Task: estimate the HSE06 result for Cr_Ge in zincblende GeSi (ordered approximant, q = -1 defect with 3 unpaired e⁻) (remark: rough, as its electronic state depends on the k-points; rough, as an atom is too loosely held to be harmonic).
Answer: spring constant along the Cr–Si axis for each of the 3 nearest Si atoms 7.0 eV/Å² and bond-stretching force constant k between Cr and its 4th closest Si atom 8.0 eV/Å²